With r2SCAN, we obtain for Al_Sn (next to 3 S and 3 Te) in monoclinic Pb3Sn2S2Te3 in #8 (1 out of 6) (remark: doubtful: it includes the strain energy of another functional's geometry) a substitution energy of -0.01 eV.
Calculations on Sn_Ge in tetragonal TiVGe in #129 (1 out of 8) with OFR2 yield an electronic DOS in a window of about ±0.4 eV centered on the Fermi energy of 0.634 states/eV per atom.
Calculations on orthorhombic In2TeMoO8 in #65 with MACE-MPA-0 (machine-learned potential) yield a lowest optical-branch frequency at the BZ center (negative for an imaginary mode) of 106.7 cm-1.
With r2SCAN+D3(BJ), we obtain for the (110) surface of CdGeN2 in I-42d (3.5 Å film) a surface energy of 1.64 J m-2.
With PBEsol, we obtain for orthorhombic TiTa5W6 in #71 a Debye temperature ΘD from the average sound velocity of 275.1 K.
Calculations on Ga_In^× (site 4 of 4) in monoclinic In4Ga3P6As in #8 (supercell size: 42 atoms) with r2SCAN yield a computed largest energy gap near the Fermi level of 0.616 eV and a computed energy separation between the highest filled and lowest empty states of 0.616 eV.
Calculations on cubic ordered PtSe0.25S0.75 in #221 with r2SCAN yield a Debye temperature ΘD from the average sound velocity of 240.5 K.
With WC, we obtain for an orthorhombic ordered Mg0.5Cd0.5S(010) slab in #59 (film thickness 13.2 Å) an electron affinity (EA) of 4.12 eV.
Calculations on monoclinic Ag4TiSiTe6 in #8 with PBEsol yield a volume per atom of 29.7 Å³ per atom.
Calculations on a tetragonal Ba5AgZn4(110) slab in #123 (film thickness 11.3 Å) with HSEsol yield an electronic DOS in a window of about ±0.2 eV centered on the Fermi energy of 0.870 states/eV per atom.
With vdW-DF3-opt2, we obtain for the (010) surface of V3W3Mo2 in Immm (10.9 Å film) an electronic DOS in a window of about ±0.2 eV centered on the Fermi energy of 0.764 states/eV per atom.
Calculations on Ga_B (site 2 of 3) in triclinic KB3S5 in #1 (1 out of 12) with r2SCAN yield a unit-cell parameter a of 5.450 Å, a b of 6.180 Å, a unit-cell parameter c of 6.499 Å, a ⟨d⟩ from the doped site to its 3 NNs of 2.191 Å and a ΔV/V (per-atom volumes) of 3.679 %.
Calculations on cubic perovskite BaMoO3 with r2SCAN+SOC yield an electronic DOS in a window of about ±0.4 eV centered on the Fermi energy of 0.405 states/eV per atom.
Calculations on Sc substituting for Y in Y2Co3ZnGe4 in C222 (1 in 6) with r2SCAN yield an electronic DOS in a window of about ±0.4 eV centered on the Fermi energy of 0.569 states/eV per atom, a spin polarisation of the electronic states near the Fermi level of -11.23 %, a net spin magnetisation per cell of 3.908 μB and a maximum local spin moment of 1.600 μB.
With r2SCAN+SOC, we obtain for N_i^× in rhombohedral AgSb3 in #166 (Sb-rich environment, 52 atoms per supercell) (remark: doubtful: it includes the strain energy of another functional's geometry) a formation energy of 1.94 eV.
Calculations on orthorhombic Ta3Ag2 in #69 with PBEsol (remark: doubtful: it relaxed to a cell whose proportions differ from the given one's by over 8%) yield an electronic DOS in a window of about ±0.4 eV centered on the Fermi energy of 0.588 states/eV per atom, a Voigt–Reuss–Hill shear modulus of 72.55 GPa, a modulus of elasticity (Hill average) of 192.0 GPa, a stiffness matrix element C11 of 245.7 GPa, a stiffness matrix element C12 of 170.2 GPa and a stiffness matrix element C13 of 137.1 GPa.
Calculations on a sheet of Ga2TeS in P-3m1 (1 layer) with r2SCAN+D3(BJ) yield a harmonic average of the effective mass of holes over crystal directions of 0.187 m_0.
Calculations on the (101) surface of V3Cr2Ru in P4/mmm (8.3 Å film) with PBEsol yield a WF of 3.93 eV.
Calculations on the (001) surface plane of tetragonal aluminum phosphide (AlP) in #136 (film thickness 3.9 Å) with HSE06+BSE yield an Eb^exc of the direct-exciton ground state of 1.240 eV and a first bright exciton energy EX of 2.179 eV.
With MS-PBEl, we obtain for a monoclinic ordered In0.6Al0.4P0.2Sb0.8(010) slab in #8 (film thickness 8.8 Å) an electron affinity (EA) of 3.78 eV.
Calculations on the (110) surface plane of tetragonal magnesium boron nitride (Mg3BN3) in #123 (film thickness 8.7 Å) with HSE06 yield a computed bandgap of 1.63 eV.
With PBEsol, we obtain for orthorhombic Sc3GaO in #63 a heat of formation of -1.60 eV per atom.
With N12, we obtain for V_Al^× in tetragonal MnAu4Al2 in #139 (supercell size: 28 atoms) (remark: doubtful) a net spin magnetisation per cell of 0.335 μB.
Calculations on a neutral Hf vacancy (site 4 of 4) in Hf4PtSe6Te4 in P3m1 (45-atom cell, from the pure elements) with MS-B86bl (remark: doubtful: it includes the strain energy of another functional's geometry) yield a formation energy of 4.13 eV.